Within r2SCANh, Ag₂CdSiTeSe₃ (No. 8) is found to have a calculated band-gap energy of 1.23 eV.

Within DFT (r2SCAN), LiBe₂GaTe₄ (No. 121) is found to have a net magnetization of 0.00 Bohr magnetons per atom.

Within DFT (r2SCAN), the (110) facet of Dy₃SnC (No. 221) is found to have a work function of 2.61 eV.

VAl (No. 123) was studied in DFT (r2SCAN), where its formation energy per atom equals -0.30 eV per atom.

Y₃Se₂S₂ (No. 12) was studied in DFT (r2SCAN), where its λ⟨ω²⟩ (r2SCAN, with any SOC correction) equals 111 meV² and its ω_log (r2SCAN, with any SOC correction) equals 17.0 meV.

Ag2Ga2TeSe3 (C2) (temperature: 600, bands: hse06, carriers: holes, doping: 19) was studied in AMSET without the carriers' screening of phonons (r2SCAN's bands fitted to HSE06's, without spin-orbit coupling), where its AMSET-calculated hole mobility μ_h at 600 K equals 17 cm²/Vs, its μ_h (AMSET, 600 K, second-best axis) equals 15 cm²/Vs, its POP share of the total hole scattering rate at 600 K (pure crystal) equals 92 %, its inverse hole lifetime due to polar phonons in the impurity-free crystal at 600 K equals 124.4 per ps, its μ_h (p = 10¹⁹ cm⁻³, 600 K, AMSET) equals 13 cm²/Vs and its hole conductivity σ_p from AMSET (10¹⁹ holes/cm³, 600 K) equals 21 S/cm.

distrontium rhodate (No. 139) was studied in DFT (r2SCAN), where its K_0 equals 141 GPa.

TiFeSb (F-43m) was studied in r2SCAN+rVV10, where its magnetovolume expansion equals 5.12 % and its magnetic deformation proxy equals 0.98 %.

NaTaB₄ (No. 191) was studied in DFT (r2SCAN), where its formation energy per atom equals -0.44 eV per atom.

Within DFT (r2SCAN), LiSb₃O₈ (No. 14) is found to have a volume per atom of 11.1 Å³ per atom.

Within r2SCAN+rVV10, Ba₂PdZn (No. 38) is found to have a net magnetization of 0.00 Bohr magnetons per atom.

Within DFT (r2SCAN), the (001) facet of Cd₂SiS₄ (No. 121) is found to have a surface formation energy of 0.47 J/m2.

YBiO₃ (No. 161) was studied in r2SCAN with the gap of HSE06, with independent particles, where its film extinction coefficient at 532 nm equals 0.00 and its real part of the film's complex refractive index at 532 nm equals 2.27.

Within HSE06, with r2SCAN's spin-orbit correction, LiAgGeF6 (P-31c) is found to have a calculated photodiode band gap of 4.53 eV.

Th3B2C3 (P2/m) was studied in DFT (r2SCAN), where its volume per atom equals 16.2 Å³ per atom.

Ba₂UO₅ (No. 15) (temperature: 300, mass of: O, mass: 64.0) was studied in Boltzmann equation in r2SCAN, with O's mass set to 64, where its Tr(κ_ph)/3 at room temperature from the phonon Boltzmann equation at the r2SCAN level, with one atomic species assigned a different mass equals 2.29 W/m·K, its largest eigenvalue of κ_lat (r2SCAN, phonon BTE, T = 300 K, one element's mass altered) equals 2.61 W/m·K, its r2SCAN BTE phonon thermal conductivity κ_ph in the direction of poorest heat conduction at room temperature, with one element assigned a different mass equals 2.03 W/m·K, its r2SCAN-BTE phonon thermal conductivity anisotropy factor (highest/lowest direction) at room temperature after changing the atomic mass of one element equals 1.29, its κ_lat (avg., isotopically pure, 300 K, r2SCAN-BTE, mass of one element modified) equals 2.29 W/m·K and its mean phonon Γ/ω at room temperature (r2SCAN BTE, atomic mass of one species altered) equals 2.10 %.

Within Slack's formula on r2SCAN's elastic constants, Tm3B5O12 (Pmna) is found to have a Slack-model lattice thermal conductivity κ_L at room temperature of 5.9 W/m·K.

Within hybrid DFT (HSE06), PbFCl-type NdSeF (remark: 4f levels left out) is found to have a calculated band-gap energy of 1.75 eV.

Within r2SCAN+U, RbNa₂CrO₄ (No. 11) is found to have a volume per atom of 15.7 Å³ per atom.

A-site-ordered perovskite YCu₃Mn₄O₁₂ (temperature: 300, mass of: Y, mass: 200.0) was studied in Boltzmann equation in r2SCAN+U, with Y's mass set to 200, where its mean fractional linewidth ⟨Γ/ω⟩ at room temperature from the phonon BTE (r2SCAN+U, one element assigned a different mass) equals 1.67 %, its relative coherence contribution to the lattice thermal conductivity at room temperature (BTE, r2SCAN+U, mass of one element modified) equals 9.42 %, its proportion of heat-carrying phonon scattering caused by 4-phonon interactions at room temperature (Peierls-Boltzmann equation, r2SCAN with a Hubbard U correction, one element assigned a different mass) equals 4.4 % and its phonon MFP at 50% κ_L accumulation at room temperature from the r2SCAN+U BTE with the atomic mass of one element modified equals 35.7 nm.

The (114) facet of RbMnTe₂ (No. 119) was studied in DFT (r2SCAN), where its work function equals 4.25 eV.

Within Boltzmann equation in the hybrid HSE06, Ag₂MgGeTe₄ (No. 121) is found to have a relative coherence contribution to the lattice thermal conductivity at room temperature (BTE, HSE06) of 6.52 %, a lattice thermal conductivity anisotropy ratio κ_max/κ_min at room temperature (BTE, HSE06) of 1.32, a κ_L along the lowest-κ direction at room temperature (HSE06, BTE) of 1.12 W/m·K, an average phonon linewidth-to-frequency ratio at room temperature from the Boltzmann transport equation with HSE06 of 3.59 % and an average lattice thermal conductivity at room temperature (HSE06) of 1.4 W/m·K.

alpha-AgSbS2 (C2/c) was studied in r2SCAN+rVV10, where its modulus of elasticity in shear equals 12 GPa and its E equals 31 GPa.

Within r2SCAN+rVV10, Sn₅SbTe₄ (No. 166) is found to have a volume per atom of 30.9 Å³ per atom.

Within DFT (r2SCAN), Hg3BeTe4 (I-42m) is found to have a D_calc of 7.35 g/cm3, an E_compound − E_competing phases of 18 meV atom⁻¹ and a cohesive energy per atom of 2.03 eV per atom.

Fe₂TiSi (No. 225) was studied in DFT (r2SCAN), where its absolute ratio of negative- to positive-Grüneisen mode contributions to thermal expansion at room temperature, calculated with r²SCAN equals 0.00 %, its r2SCAN full-QHA average linear CTE at room temperature equals 6.7 ppm/°C and its classical-limit thermal pressure coefficient (r2SCAN) equals 5.71 MPa/K.

Be₂SeS (No. 115) was studied in Boltzmann equation in the hybrid HSE06, where its relative coherence contribution to the lattice thermal conductivity at room temperature (BTE, HSE06) equals 0.08 %, its HSE06 anisotropy ratio (max/min) of the lattice thermal conductivity at room temperature equals 1.39, its κ_L along the lowest-κ_L direction (HSE06, 300 K) equals 66.74 W/m·K, its mean fractional phonon linewidth ⟨Γ/ω⟩ at room temperature from HSE06 equals 0.2 % and its average κ_L at room temperature (HSE06, BTE) equals 84.21 W/m·K.

Within DFT (r2SCAN), TaCuSi (No. 62) is found to have a net magnetization of 0.00 Bohr magnetons per atom.

Within ensemble Monte Carlo (on r2SCAN's valleys corrected by HSE06), CuBS2 (I-42d) is found to have a drop in electron drift velocity from its peak to its value at twice the peak field of 15 %, a peak drift velocity v_p of electrons of 1.60 10⁷ cm/s, an applied field needed to bring electrons to 90% of their highest drift velocity of 41 kV/cm, a μ_e along the field (Monte Carlo) of 940 cm²/Vs, a mean electron energy ⟨E⟩ (F = 100 kV/cm) of 0.304 eV and a mean electron velocity over the first 50 nm of travel (E = 100 kV/cm) of 1.91 10⁷ cm/s.

Zr9Co7In14 (Fm-3m) was studied in r2SCAN+DMFT at 600 K with a fixed double counting, paramagnetic, from the conductivity under 0.5 eV, where its DMFT plasma frequency from the optical conductivity below 0.5 eV equals 3.27 eV.

Within hybrid DFT (HSE06), Cd₂SeS (No. 156) is found to have a lattice thermal conductivity κ_a at room temperature (Boltzmann transport, HSE06 hybrid functional) of 10.12 W/m·K, a bb component of the lattice thermal conductivity tensor at room temperature (BTE with HSE06 force constants) of 10.12 W/m·K, a lattice part of the thermal conductivity parallel to c at room temperature (Boltzmann transport theory, HSE06 hybrid DFT) of 10.34 W/m·K, a cutoff MFP giving half of the total lattice thermal conductivity at room temperature by the BTE with the HSE06 hybrid functional of 310.0 nm, a direction-averaged LTC in the isotopically pure limit at room temperature (phonon BTE at the HSE06 level) of 10.44 W/m·K and a four-phonon scattering rate normalized to the total rate for heat-carrying phonons at room temperature (BTE at the HSE06 level) of 33.0 %.

MgCd4S5 (I-4) was studied in r2SCAN with independent particles and G0W0's gap, where absorption reaches 1 per μm, where its threshold energy hν for an absorption coefficient of 1 per micron equals 2.93 eV.